Simulation summary

We ran r²SCAN on tetragonal TaSiAs (#129) and found that its crystallographic density D<sub>x</sub> is 9.77 g/cc, its E<sub>hull</sub> (compound itself excluded from the hull) is -48 meV/atom, its cohesive energy is 5.71 eV/atom and its DOS at the Fermi level is 0.24 per eV per atom. When the monoclinic CdZn<sub>2</sub>O<sub>3</sub> (010) surface (#9) is calculated with r2SCAN+rVV10, the surface energy is 1.24 J/m².